{"formula": "Zr₂PdZn₃", "sg": "Fmmm", "xc": "r²SCAN", "optical dielectric constant (real part, 633 nm)": -12, "imaginary part of the dielectric function at 633 nm": 28}
{"formula": "Y2Si3", "sg": "Imm2", "xc": "r²SCAN", "absorption cross section per unit volume of a small sphere in water from 400 to 700 nm [μm²/μm³]": 14, "absorption cross section per unit volume of a small sphere in water from 700 to 1350 nm [μm²/μm³]": 5.5}